Compound, System, Functional, Remark, Result
single Ru adatom on Ta(110) with Al in a quarter of its top layer, -, transition-state theory on r2SCAN+rVV10, "not checked against measurements; the added element's arrangement is assumed; the prefactor is assumed, and may be tenfold off", single-path rate of place exchange between adatom and surface atom at 25 °C 5e-11 s⁻¹; single-path rate of place exchange between adatom and surface atom at 100 °C 1.9e-06 s⁻¹; single-path rate of place exchange between adatom and surface atom at 250 °C 0.33 s⁻¹; single-path rate of place exchange between adatom and surface atom at 400 °C 260 s⁻¹
bare (0001) face of ruthenium, "pentakis(dimethylamido)tantalum adsorbed on a full inhibitor layer of butanethiol (bound by BuSH → C4H9S* + ½ H2; 5.7 per nm²), slab cell with a surface area of 1.57 nm²", optB88-vdW//r2SCAN+rVV10, not checked against measurements, E_ads of the molecule (negative = bound) -0.89 eV
"substrate-free Hf₀.₅Zr₀.₅O₂ film with a thickness of 6 cation layers, cut parallel to the (100) plane of the polar Pca21 crystal", "+3% in-plane biaxial strain, no adsorbates, polar axis along [001], Hf and Zr on alternating planes", r2SCAN+rVV10, not checked against measurements; it may have no barrier to the lower form; only metastable; the k-mesh can miss a band edge, IP of the P+ surface 7.47 eV; ionization potential (IP) of the negative polar face 6.99 eV; electron affinity (EA) on the face with positive polarisation charge 3.94 eV; E_vac − E_CBM at the negative polar face 3.45 eV; computed bandgap energy (counting any surface states) 3.54 eV
gas-phase ion-pair formation e⁻ + Ta(O)H(OiPr)2 → TaO(OiPr)2⁺ + H⁻ + e⁻, -, PBE0-D3(BJ)//ωB97X-D3(BJ), not checked against measurements, 0 K thermochemical threshold energy 9.74 eV
"Si(100)-(2×1):H,NH₂ (one of each per dimer, NH₂ at the same end of every dimer in a row)", "band of the Si-N stretch of NH2 bonded to Hf and Si (one mode per cell) at the reacting site after the step N-H* + HfCl4 → N-HfCl3* + HCl, A_cell = 1.2 nm²", rev-vdW-DF2, the product may have lower forms, harmonic frequency 635 cm-1
low-density amorphous structure of InGaZnO₄ at 4.75 grams per cubic centimetre, "O atom (of a hydroxyl; neighbours Zn at 2.07 Å (which has 5 O), In at 2.09 Å (4 O); H at 0.968 Å; 0.97 Å from the defect) at an O vacancy holding two H (charge +2; as one H on metal and a hydroxyl; the missing O was bonded to 2 In, 1 Ga and 1 Zn; nearest metals Zn at 2.0 Å, Ga at 2.1 Å, In at 2.6 Å, In at 2.7 Å and Ga at 3.3 Å)", DFT-r2SCAN, "not checked against measurements; a learned potential made the glass; without the cell's charged background, about 0.2 eV higher per unit of positive charge; with the core hole its sign may differ", initial-state O 1s core-level shift (CLS) from the mean O binding energy in the defect-free film 1.00 eV; initial-state chemical shift of the O 1s XPS binding energy from the same atom's defect-free value 1.58 eV
near-interface N dangling bond back-bonded to two Ga and one Al for Si₃N₄ on polar Al₀.₂₅Ga₀.₇₅N faces, "1.0 Å into the Al0.25Ga0.75N from interface 2, the N face, (000-1), of Al0.25Ga0.75N against Si3N4, total charge 0, reaction: N• + H2 → N-H + H", DFT-r2SCAN, "one path at one site in one model; the bonds that change differ from those named; the released atom ends up bonded, not free; an end point may not be fully relaxed; more than one step, with one saddle converged; the path dips below its start; the path dips below its end; only H's modes are counted; not checked against measurements", "ZPE correction to the forward barrier (H) -0.001 eV; ZPE(TS) − ZPE(initial state), D isotope -0.001 eV; zero-point contribution to the barrier of the back reaction with hydrogen -0.065 eV; zero-point vibrational energy correction to the reverse activation barrier, deuterium isotope -0.046 eV; zero-point energy of the products minus that of the reactants, with hydrogen 0.064 eV; difference in zero-point energy between products and reactants, with deuterium 0.046 eV"
gas-phase dissociation MgCp(SMe)⁻ → Mg(SMe) + Cp⁻, -, ωB97M-V//ωB97X-D3(BJ), not checked against measurements, fragmentation energy at 0 K 1.99 eV
gas-phase ion-pair formation e⁻ + B(iPr)Cl2 → BCl2⁻ + iPr⁺ + e⁻, -, PBE0-D3(BJ)//ωB97X-D3(BJ), not checked against measurements, 0 K thermochemical threshold energy 10.25 eV
amorphous Ta2O5 with 4.7 OH per nm², "reaction O-H* + O-Hf(NMe2)3* → (O)2Hf(NMe2)2* + HNMe2 (later ligand exchange; following O-H* + Hf(NMe2)4 → O-Hf(NMe2)3* + HNMe2; the grafted Hf is bonded to one O and one OH of the surface), 1.27 nm² cell", RPBE//r2SCAN+rVV10, not checked against measurements; one patch of a glass that a learned potential made; the initial surface has a lower form, "energy of reaction to the separated products 0.60 eV; ΔE_rxn (separated products, best site found) -1.11 eV; ΔEr to the adsorbed product state, prior to desorption -0.24 eV"
"HfCl₄ on m-ZrO₂(1̄11) bearing 2.3 singly coordinated OH, 2.3 bridging OH and 2.3 molecular H₂O per nm²", "molecular adsorption, coverage 0.75 nm⁻²", RPBE-D3//r2SCAN+rVV10, not checked against measurements; a bond of the surface opens, "energy of adsorption, negative when adsorption is favorable -2.03 eV"
first intermediate in the aqueous cleavage of the Si-Si bond of SiH(OH)-SiH2 in the ring SiH(OH)(SiH2)3 (a cluster model of amorphous silicon) by HF2⁻, "3 further explicit waters, etchant at 1 mol/L, associative path; at this point: adduct", ωB97M-V/SMD//B3LYP-D4, -, WBI of the Si–Si bond to the leaving group 0.92; intrinsic atomic orbital (IAO) charge on the Si center 0.93 e; IAO atomic charge on the departing Si atom 0.13 e; Wiberg index of the Si–F bond just formed 0.37